## bare Ru(0001) versus methylated amorphous SiO2 (a model of SiOCH), with 2.8 Si-CH3 and 1.4 OH per nm², initial uptake of RuO4 after the inhibitor N,N-dimethylaniline (100 Pa; a layer with a one-molecule gap in each cell wherever it stays), precursor at 10 Pa
transition-state theory on rev-vdW-DF2//r2SCAN+rVV10 (no better than guessing on published processes) results
remark: this method missed its lab check on sticking probabilities; first steps on ideal surfaces, not a film's selectivity; one patch of a glass that a learned potential made; the slab may have a lower form; this approach missed its lab check on selectivity; uptake on Ru(0001) may be too high; uptake on SiOCH may be too low
log10 of the uptake rate ratio of Ru(0001) to SiOCH at 150 °C: 13.8
log10 of the uptake rate ratio of Ru(0001) to SiOCH at 250 °C: 11.9
log10 of the uptake rate ratio of Ru(0001) to SiOCH at 350 °C: 10.6